[HSE06 ΔSCF on r2SCAN geometries] BN (F-43m), Mg on B's site next to S on N's site, charge 0, atom: B with 3 N at 1.54 to 1.55 Å and 1 S at 1.78 Å, 1.8 Å from the defect (remark: such values missed their lab check, which had only other elements): B 1s XPS chemical shift relative to the defect-free host = -0.27 eV